Cl diffusion along the Σ17 (410)[001] symmetric tilt grain boundary in fcc Cu
functional: RPBE
remark: the same calculation in r2SCAN missed its lab check
relative energy of substitutional Cl, referenced to the most stable Cl state there: 0.29 eV
energy of the Cl_Cu–V_Cu pair relative to the most stable Cl state there: 0.00 eV
energy of interstitial or interstitialcy Cl above the most favourable Cl configuration there: 0.51 eV

uncovered (111) face of platinum, surface Pt atom (bonded to 9 Pt, and to 2 C of the adsorbate; 0.1 Å above the adsorbate-free surface's top heavy atom; one of 2 alike) beside intact adsorbed pyridine, coverage 0.94 per nm²
functional: RPBE ΔSCF on r2SCAN+rVV10 geometries
remark: its lab check passed, but had no case like this
Pt 4f7/2 core-level binding energy relative to EF (calibrated against one experimental peak): 71.55 eV
Pt 4f7/2 BE shift from the substrate signal: 0.49 eV

cubic boron nitride (BN) (F-43m), defect pair of the H interstitial and C incorporated on the N sublattice (H_i–C_N), charge -1, spin 1/2, about Cs symmetry, nucleus: N with 4 B at 1.55 to 1.57 Å, 2.54 Å from the atom with the most spin
functional: HSE06
remark: this charge is never the stable one
¹⁴N HFC principal value Aii (lowest in magnitude): 8.70 MHz
¹⁴N principal hyperfine coupling constant (middle by magnitude): 8.71 MHz
largest-magnitude principal value of the ¹⁴N hyperfine tensor: 10.5 MHz
core-polarization contribution to the ¹⁴N isotropic hyperfine coupling constant: -0.18 MHz

Mn_Mo + H adatom pair in a suspended 2H-MoTe2 monolayer
functional: HSE06
remark: the defect holds the carrier little better than the perfect sheet does; the same atoms are lower as another defect; such values missed their lab check
(-1/-2) level relative to the valence band maximum: 1.82 eV
(-1/-2) level's depth below the conduction band minimum: -0.25 eV
(-1/-2) charge transition level relative to the vacuum level: -3.40 eV

periclase (magnesium oxide), C incorporated on the O sublattice (C_O), net spin 0 μB at charge +4 and 1 μB at charge +3
functional: HISS
remark: it has rearranged away from the named sites; one charge is never the lowest (negative U); an unsure charge correction
generalised configuration coordinate offset ΔQ between the +4 and +3 charge states: 4.27 amu^½ Å
maximum atomic displacement between charge states +4 and +3: 0.53 Å

Al(CH3)2 adsorbed on Al/Sc-terminated Al3Sc(111) precovered with 8.6 Cl per nm², 1.16 nm² cell
functional: rev-vdW-DF2
remark: this method missed its lab check on clean surfaces; the layer rearranges into a higher form than its reference, and a lower one may exist; it binds differently on the clean surface
change in adsorption energy relative to the clean surface (positive = weaker binding): 0.18 eV

Cl-modified Si(100) (10.2 Cl nm⁻² added to the bare p(2×2) buckled-dimer reconstruction), one impact of a neutral 25 eV H atom, incident along the normal, aimed at a point 0.1 Å from the highest Si atom, on a line that passes 1.85 Å from Cl 1.0 Å above the top and 0.10 Å from Si at the top, slab at 0 K
functional: r2SCAN molecular dynamics
remark: the pseudopotentials make the closest collision's repulsion too low; one trajectory, not a mean
maximum depth d_max of H below the topmost host atom (negative above it): -0.67 Å
closest-approach distance r_min of the projectile to any chlorine atom: 1.73 Å
closest-approach distance r_min of the projectile to any silicon atom: 0.70 Å
peak recoil kinetic energy of any single Si atom in the slab: 2.86 eV
peak recoil kinetic energy of any single Cl atom in the slab: 0.28 eV

solid La(C11H21Si2)3 (C11H21Si2 has SMILES C[Si](C)(C)c1cc[c-]([Si](C)(C)C)c1), molecular crystal, space group P21/c, 4 formula units per primitive cell, hypothetical packing copied from the Y analogue
functional: rev-vdW-DF2
crystal density: 1.222 g/cm^3
lattice parameter along the unique axis: 13.724 Å

amorphous 1:1:2 indium-gallium-zinc oxide, O atom (neighbours Zn at 1.90 Å (which has 4 O), Zn at 1.94 Å (4 O), Zn at 2.06 Å (4 O), In at 2.28 Å (4 O); 3.19 Å from the defect) at an O vacancy with one H 4.7 Å away (charge 0; as H on metal; the missing O was bonded to 1 In and 2 Zn; the metals nearest to the vacant site are In at 1.6 Å, Zn at 2.2 Å, Zn at 2.4 Å, Zn at 3.1 Å and Ga at 3.4 Å)
functional: LAK on r2SCAN geometries
remark: a learned potential made the glass; it may ionize in a larger cell; this form is never the stable one in HSE06
s-like net spin within the atom's PAW radius: 0.007 electrons
p component of the local spin magnetization in the PAW sphere: 0.078 electrons

zinc-blende gallium phosphide, Ir incorporated on the Ga sublattice (Ir_Ga), in its lowest form at each charge
functional: HSE06
remark: not checked against measurements
minimum principal component of the elastic dipole tensor, charge state +1, Fermi level at the valence band maximum (positive for expansion): -3.8 eV
second-largest principal value of the elastic dipole tensor Pij at q = +1 with the Fermi level at the valence band edge (positive sign for expansion): -3.6 eV
maximum eigenvalue of the elastic dipole tensor Pij for q = +1 and EF = E_VBM (positive = expansive): 2.6 eV

pristine (010) facet of β-phase Ga2O3, surface O atom (bonded to Ga, and to W of the adsorbate; 0.7 Å above the adsorbate-free surface's top heavy atom) beside reacted WF6 (split into F5W (on Ga and O) and F (on Ga)), coverage 0.73 per nm²
functional: HSE06 ΔSCF on r2SCAN+rVV10 geometries
remark: its lab check passed, but had no case like this; the surface is metastable, as it has a lower form; other products may be lower
binding energy Eb of the oxygen 1s level with respect to the vacuum level of the surface without adsorbates (calibrated to one measured line): 537.45 eV
O 1s BE shift from the substrate signal: 1.16 eV

MoO2(acac)2 adsorbed on Mo(321) precovered with 16.2 B per nm², 1.67 nm² cell, acac: acetylacetonate
functional: rev-vdW-DF2
remark: this method missed its lab check on clean surfaces; an adsorbed state may be short-lived; the clean surface was searched harder than the layer; it binds differently on the clean surface
change in adsorption energy relative to the clean surface (positive = weaker binding): 3.00 eV